DFT results

Task: estimate the HSE06 result for a neutral Pt vacancy (site 1 of 3) in WPt$_{5}$ (Cmmm, orthorhombic) (36-atom host supercell, Pt-rich regime) (remark: doubtful: it includes the strain energy of another functional's geometry).
Answer: formation energy 1.01 eV

Q: What does r²SCAN give for a neutral Pb vacancy (site 2 of 4) in Pb$_{7}$HgTe$_{8}$ (Pmmm, orthorhombic) (32-atom cell, chemical potentials of the pure elements)?
A: The formation energy is 2.15 eV.

Task: estimate the GGA-PBEsol result for a neutral Sr vacancy in SrPt4Ga2 (P42/mnm) (28-atom cell, from the pure elements).
Answer: formation energy 3.11 eV

Q: What does GGA-PBEsol give for a neutral Li vacancy in K$_{2}$Li$_{2}$SSe (P4mm, tetragonal) (24-atom cell, chemical potentials of the pure elements)?
A: The formation energy is 3.07 eV.